Computed values

## trigonal SnP2O6F2 in P-3, arsenic-on-phosphorus substitution, 1-in-6 replacement
r²SCAN+D3(BJ) results
lattice constant a: 5.051 Å
lattice constant c: 6.661 Å
mean distance from the doped site to its 4 nearest neighbours: 1.677 Å
change in volume per atom: 1.761 %

## hexagonal Mo2VTiN4 in P-6m2, (11-20) surface, d_slab = 5.6 Å
DFT-PBEsol results
density of states within about 0.2 eV of the Fermi level: 0.688 states/eV per atom

## rhombohedral CsClF6 in R-3, (11-20) surface, d_slab = 7.9 Å
DFT-r2SCAN results
ionization potential: 8.1 eV

## tetragonal Zn5NiTi2 in I4/mmm
DFT-r2SCAN results
volume: 14 Å³/atom

## rhombohedral TaInMn2O6 in R3, neutral antisite manganese on the indium sublattice, 40 atoms per supercell, pure elements as reference
DFT-HSE06 results
remark: doubtful: it includes the strain energy of another functional's geometry
formation energy: -0.3 eV

## primitive-mixed CuAu SnZnCu2S4, neutral tin vacancy, 32 atoms per supercell, pure elements as reference
DFT-PBEsol results
formation energy: 3.2 eV

## monoclinic BaAs3 in P2_1/c, (010) surface, d_slab = 11.7 Å
DFT-r2SCAN results
work function: 4.0 eV

## tetragonal Al3ZnBa in I4mm, neutral zinc vacancy, 45-atom supercell
DFT-HSE06 results
density of states within about 0.4 eV of the Fermi level: 0.308 states/eV per atom

## rhombohedral Zn2Rh3MgO8 in R-3m, neutral oxygen vacancy (next to 1 Mg, 2 Rh and 1 Zn), 28-atom supercell
SG4 results
density of states within about 0.4 eV of the Fermi level: 0.541 states/eV per atom

## monoclinic Ga3SeS2 in Cm, atomically thin sheet, 2-layer
r²SCAN+D3(BJ) results
remark: doubtful
electron affinity: 3.5 eV

## MgZn2HgSeTe3 in Pm
DFT-r2SCAN results
hole mass (harmonic mean over directions): 0.455 m_e
shear modulus (Hill average): 19.30 GPa
Young's modulus (Hill average): 50.85 GPa
highest zone-centre vibration of the computed cell: 275.3 cm⁻¹
energy of mixing from MgZn3SeTe3 and MgHg3SeTe3 in the Pmm2 structure: 3.581 meV/atom
Poisson's ratio (Hill average): 0.317

## PtNi2Cu5 in I4/mmm, (100) surface, 7.2 Å film
DFT-HSE06 results
density of states within about 0.2 eV of the Fermi level: 0.326 states/eV per atom

## hexagonal GaSrSi in P-6m2
DFT-r2SCAN results
volume: 24 Å³/atom

## Ti2Hf3S10, selenium-on-sulfur substitution (site 3 of 5) in a sheet, 1-in-20 replacement
HISS results
ionization potential: 7.1 eV

## tetragonal Pt2Ta in I4/mmm
r²SCAN+SOC results
density of states within about 0.2 eV of the Fermi level: 0.395 states/eV per atom
mean Fermi velocity: 5.129 10⁵ m/s

## tetragonal Sn2Rh in I4/mcm, niobium-on-rhodium substitution, 1-in-8 replacement
AM05 results
substitution energy: 1.3 eV

## tetragonal NiCs2Br5 in I4mm, (100) surface, d_slab = 15.0 Å
HISS results
calculated band gap: 1.2 eV

## tetragonal Sn2GeSi in I-42d, (110) surface, H-terminated 8.6 Å slab
rev-vdW-DF2 results
ionization potential: 4.7 eV

## rhombohedral Al4CoRh2Ir in R-3m, (10-10) surface, d_slab = 6.0 Å
DFT-r2SCAN results
mean distance to the nearest neighbour: 2.469 Å
distance between the film's outermost nuclei: 4.848 Å
shortest distance between two atoms: 2.392 Å

## PtSe2Br2, neutral antisite selenium on the bromine sublattice in a sheet, 20-atom supercell
HISS results
calculated widest gap near the Fermi level: 1.220 eV
calculated gap between filled and empty levels: 1.220 eV
net spin moment of the cell: 1 μB
largest spin moment on one atom: 0.579 μB

## tetragonal PtMo4Ta5 in P4/mmm
vdW-DF3-opt2 results
remark: doubtful: it includes the strain energy of another functional's geometry
formation energy: -0.3 eV/atom

## MnPt2Al in P4/mmm
DFT-PBEsol results
remark: not the ground state
elastic constant C12: 101.7 GPa
elastic constant C13: 162.4 GPa
elastic constant C33: 272.4 GPa
elastic constant C44: 98.14 GPa
largest spin moment on one atom: 3.869 μB
Poisson's ratio (Hill average): 0.315

## orthorhombic Cr2O3 in Immm
LDA+U results
remark: not the ground state
magnetic moment: 1.2 μB/atom

## hexagonal Sn2Al3RuSc3 in P-62m
SevenNet-l3i5 (machine-learned potential) results
lowest optical phonon at the zone centre (negative if imaginary): 97.35 cm⁻¹